When Li$_5$AgHg$_3$Sb$_4$ (P$\bar{4}$3m, cubic) (pair: Ag Hg) is calculated with PET-MAD, in a cluster expansion on structures that the potential relaxed and DFT didn't, the disordering temperature from a cluster expansion fitted to a machine-learning potential is 860 K, the antisite fraction at 1000 K from an MLIP-based cluster expansion is 37 % and the chemical ordering energy from a cluster expansion fitted to a machine-learning potential is 13 meV per atom.